Computed values

| Formula | System | Method | Remark | Molecular ΔE_ads (negative for binding) [eV] |
|---|---|---|---|---|
| clean (0001) facet of Ru | (2,4-dimethylpentadienyl)(ethylcyclopentadienyl)ruthenium adsorbed on a full inhibitor layer of butanethiol (bound by BuSH → C4H9S* + ½ H2; 5.7 per nm²), less one molecule per cell,, cell footprint 1.57 nm² | optB88-vdW//r²SCAN+rVV10 | not checked against measurements | -0.82 |
| a-SiO2 with a surface OH coverage of 4.1 per nm² | H2O adsorbed on a full inhibitor layer of acetic acid (bound by AcOH + OH* → C2H3O2* + H2O; 3.4 per nm²), cell footprint 1.45 nm² | ωB97M-V//r²SCAN+rVV10 | r2SCAN+rVV10 missed its lab check on layers' densities and losses; one patch of a glass that a learned potential made; the slab has a lower form | -0.54 |